DFT results

Hf₇C₂N₅ (space group I4/mmm), Mo(Hf) center (site 3 of 4), 14.3% Mo doping by HSE -> mean density of states in a window of roughly ±0.4 eV centred on EF 0.254 states/eV per atom
CdZnSe2 (space group I-42d), neutral Cd-on-Zn antisite, 32-atom cell, from the pure elements by TM (remark: doubtful: it includes the strain energy of another functional's geometry) -> formation energy E_f 0.2 eV
AgAl₃As₂Se₂ (space group P4̄m2), Sn(As) center, site fraction 1/8 by LDA (remark: doubtful) -> total spin magnetic moment of the cell 0.331 μ_B, highest spin moment of any atom 0.131 μ_B
MoP₂ (space group Cmc2₁), Lu(Mo) center, site fraction 1/12 by GGA-PBEsol -> mean density of states in a window of roughly ±0.4 eV centred on EF 0.238 states/eV per atom
MnN (space group I4/m), (110) surface plane, thickness t = 15.8 Å by HSE (remark: doubtful: it includes the strain energy of another functional's geometry) -> surface energy σ 0.9 J m-2
Ir₂Sn (space group Pnma) by HSE -> mean density of states in a window of roughly ±0.4 eV centred on EF 0.339 states/eV per atom
LuIr₃B₂ (space group P6/mmm) by r²SCAN -> unit-cell parameter a 5.422 angstrom, cell parameter along the c axis 3.102 angstrom
CdHg3Se4 (space group Pmn21) by sX-LDA -> theoretical electronic band gap 0.2 eV
Ta3Ag2 (space group I4/mmm), (110) surface, 9.5 Å film by r²SCAN-L (remark: doubtful: it includes the strain energy of another functional's geometry) -> surface energy σ 1.8 J m-2
MoCoGa (space group I4mm), neutral Ga vacancy, 27-atom cell, from the pure elements by GGA-PBEsol -> formation energy E_f 2.0 eV
Na2SO3 (space group P-3), neutral S vacancy, 36-atom cell by mBEEF -> total spin magnetic moment of the cell 4 μ_B, highest spin moment of any atom 1.113 μ_B
Nb4Pt4S15Br (space group P3m1) by LDA -> mean density of states in a window of roughly ±0.4 eV centred on EF 0.343 states/eV per atom
Ba₃Sr₂Ca (space group Pm) by GGA-PBEsol -> theoretical electronic band gap 0.0 eV
VPtSe₄ (space group C2/m), two-dimensional (2D) nanosheet, 1 ML by BEEF-vdW -> theoretical electronic band gap 0.2 eV
Sn₃Ge₂S₂Se₈ (space group P3̄m1), P(S) center, site fraction 1/6 by vdW-DF-cx (remark: doubtful: it includes the strain energy of another functional's geometry) -> substitution energy 2.0 eV
HgZn₇S₄Te₄ (space group P3m1), neutral V(Zn) center (site 4 of 7), 48-atom host supercell, chemical potentials taken from the elemental phases by MACE-MPA-0 (machine-learned potential) -> formation energy E_f 1.9 eV
AuCr₄GaS₈ (space group F4̄3m), Zn(Au) center, site fraction 1/4 by HSE (remark: not the ground state; doubtful) -> spin polarization P close to the Fermi level -14.14 %
Ba₃CaFe₂O₉ (space group P3̄m1), neutral Ca(Fe) center, 30-atom host supercell, chemical potentials taken from the elemental phases by r²SCAN -> formation energy E_f 1.9 eV
Pt₈Ge (space group I4/mmm), (001) surface plane, thickness t = 7.9 Å by MACE-MPA-0 (machine-learned potential) -> surface energy σ 1.8 J m-2
Mo2Rh5Co (space group Amm2), neutral O interstitial, 32-atom cell by GGA-PBEsol -> mean density of states in a window of roughly ±0.4 eV centred on EF 0.820 states/eV per atom, spin polarization P close to the Fermi level 0.51 %, total spin magnetic moment of the cell 1.25 μ_B, highest spin moment of any atom 0.443 μ_B
NaAcPb₂S₄ (space group I4/mmm), Cd(Na) center, site fraction 1/4 by GAM -> theoretical width of the largest electronic gap close to EF 1.346 eV, theoretical highest occupied to lowest unoccupied eigenvalue gap 0.000 eV
MgNi₂SbO₆ (space group R3), Pd(Ni) center (site 2 of 2), site fraction 1/8 by r²SCAN -> mean density of states in a window of roughly ±0.4 eV centred on EF 0.150 states/eV per atom, spin polarization P close to the Fermi level 95.86 %, total spin magnetic moment of the cell 12 μ_B, highest spin moment of any atom 1.495 μ_B
Ti₂AgAl₃ (space group P3m1) by EAM (force field) -> V/N 17 Å3/atom
chalcopyrite AgGaS2 (space group I-42d), Zr substituting for Ga, 25% Zr by r²SCAN -> unit-cell parameter a 5.734 angstrom, cell parameter along the c axis 10.90 angstrom, ⟨d⟩ from the doped site to its 4 NNs 2.465 angstrom, volume change per atom 4.053 %
Y₂PdGe (space group Amm2), (010) surface plane, thickness t = 3.9 Å by r²SCAN -> VBM depth below vacuum 2.1 eV
Ba₄LiAg₃Hf₂S₁₀ (space group P1) by GGA-PBEsol -> mean Ag–neighbor distance (4 nearest neighbors) 2.517 angstrom
SrCoNiP₂ (space group I4̄m2), neutral P(Ni) center, periodic cell with 25 atoms by HSE -> mean density of states in a window of roughly ±0.4 eV centred on EF 0.314 states/eV per atom, spin polarization P close to the Fermi level 10.16 %, total spin magnetic moment of the cell 8.004 μ_B, highest spin moment of any atom 1.480 μ_B
Cs₂TlVF₆, slab model of the (110) surface, ≈13 Å thick, F → Cl substitution at the outermost F sites by HSE -> highest spin moment of any atom 1.651 μ_B
Ba2Au4Sn3Sb (space group C222), Ca substituting for Ba, 1 in 6 by HSE -> substitution energy 0.8 eV
MnO (space group R-3m), under -3.6% of biaxial strain in the (0001) plane by GGA-PBEsol -> highest spin moment of any atom 3.949 μ_B; vs observed: unstrained MnO (AF rB1 (rhombohedrally distorted B1), R-3m): ordered moment = 4.45 μB (for Mn)
Hf₃N₄ (space group C2/m), (001) surface plane, thickness t = 5.4 Å by GGA-PBEsol -> theoretical minimum direct energy gap 2.076 eV; vs observed: bulk Hf3N4 (cubic Th3P4 type, I-43d): band gap = 1.8 eV (nearly direct; spectroscopy combined with theory, soft X-ray spectroscopy)
BaPtGaSnGe (space group Aem2) by r²SCAN -> V/N 23 Å3/atom